Compound  Space group  System  Theory  Remark  Result  observed
HfVSe4  C2/m  sheet, 2 layers  PBE+D3(BJ)  -  mean nearest-neighbor separation 2.551 Å; vertical distance between the top and bottom atoms 9.266 Å; average spacing between adjacent layers 6.008 Å  -
(101̄0)-oriented B4 magnesium monoxide surface  -  t_film = 14.3 Å  r2SCAN+rVV10  doubtful: it includes the strain energy of another functional's geometry  surface energy γ 1.62 J m⁻²  MgO (Fm-3m): mean surface energy = 1 J/m² (298 K, in vacuum)
(001)-oriented bcc gold surface  -  t_film = 8.3 Å  r²SCAN  -  WF 4.90 eV  Au (fcc, Fm-3m): work function = 5.47 eV (single crystal, (001) face)
diantimony trisulfide  Pnma  freestanding sheet, 2-layer-thick film  PBE+D3(BJ)  -  cleaving energy 0.58 J m⁻²  -
(110)-oriented face-centered cubic cobalt metal surface  -  t_film = 8.7 Å  LDA  -  surface energy γ 3.17 J m⁻²  Co (Fm-3m): mean surface energy = 2.282 J/m² (high temperature, near melting point)
Ba₄ZnCd₃O₄Se₄  Pm  -  MACE-MPA-0 (machine-learned potential)  -  E_f -1.61 eV per atom  -
(100)-oriented NaAlGe surface  P4/nmm  t_film = 4.2 Å  RPBE  doubtful: it includes the strain energy of another functional's geometry  surface energy γ 0.48 J m⁻²  -
(110)-oriented LaNiSi surface  I4₁md  t_film = 7.4 Å  PBE  -  mean nearest-neighbor separation 2.507 Å; slab thickness between the outermost nuclei 5.686 Å; shortest interatomic distance 2.257 Å  -
PdTa2S2Se4  -  sheet  HSE06  -  theoretical energy band gap 0.00 eV  -
InGaN₂  P3m1  neutral vacant indium site (Va_In) (site 1 of 3), 36-site supercell, all Δμ = 0 relative to the elemental phases  MACE-MPA-0 (machine-learned potential)  -  E_form 5.32 eV  -
Rb₄Cl₃F  Pm3̄m  -  PBE+D3  doubtful: the cell and its end members may not have kept one structure  ΔE_mix vs. Fm3̄m RbF and Fm3̄m RbCl 68.11 meV atom⁻¹  -
CaAg₂P₂  I4/mmm  -  SevenNet-l3i5 (machine-learned potential)  -  atomic volume 19.1 Å³ per atom  -
LaYAl₂O₆  R32  neutral vacant oxygen site (Va_O) (6-fold site), 40-site supercell, all Δμ = 0 relative to the elemental phases  SevenNet-l3i5 (machine-learned potential)  -  E_form 7.20 eV  -
YLu₂F₉  P3̄m1  neutral vacant fluorine site (Va_F) (site 1 of 5), 36-site supercell, all Δμ = 0 relative to the elemental phases  PBEsol  -  E_form 6.45 eV  -
GeSb₂SeTe₃  R3m  freestanding sheet, layer count 1  r2SCAN+rVV10  doubtful  IP 5.36 eV  -
(001)-oriented rock-salt hafnium(III) nitride surface  Fm3̄m  t_film = 13.6 Å  RPBE  -  electronic DOS in a window of about ±0.2 eV centered on the Fermi energy 0.274 states/eV per atom  -
SnGeBiSb3Te8  Pm  -  r²SCAN  -  mean bond length at the Ge site for 6-fold coordination 3.030 Å; mean bond length at the Sn site for 6-fold coordination 3.088 Å  -
NbMo₂TiN₄  P2/m  tungsten incorporated on the molybdenum sublattice (W_Mo) (site 2 of 2), 12.5% W doping  TPSS  -  electronic DOS in a window of about ±0.4 eV centered on the Fermi energy 0.334 states/eV per atom  -
CdNiTi₂O₆  R3  silver incorporated on the cadmium sublattice (Ag_Cd), site fraction 1/4  PBE  -  total spin magnetic moment of the cell 9 μB; highest spin magnetic moment among all atomic sites 1.594 μB  -
InGa₂AlP₄  Amm2  -  r²SCAN  -  atomic volume 21.6 Å³ per atom  -
Ga₃Al₂N₅  I4̄m2  silicon incorporated on the gallium sublattice (Si_Ga) (site 2 of 2), site fraction 1/15  SevenNet-0 (machine-learned potential)  -  substitution energy E_sub -1.45 eV  -
pyrite-type SiAs2  Pa-3  Te substituting for As, 1 in 16  PBE+D3(BJ)  doubtful: it includes the strain energy of another functional's geometry  substitution energy E_sub 0.55 eV  -
MgCd₂ZnS₂O₂  Amm2  -  PBEsol  -  direction-averaged hole mass mh (harmonic mean) 0.419 m_e; ΔE_mix vs. Amm2 MgCd₂ZnO₄ and Amm2 MgCd₂ZnS₄ -3.637 meV atom⁻¹  -
GeSi₇  R3m  arsenic incorporated on the germanium sublattice (As_Ge), in-plane biaxial strain of +1%, (0001) orientation (pseudocubic {111}), 1-in-4 substitution  LDA  -  unit cell dimension a 3.884 Å; unit cell dimension c 37.25 Å; ⟨dNN⟩ (dopant site, 4-fold coordination) 2.426 Å; per-atom volume change ΔV/V0 -0.507 %  -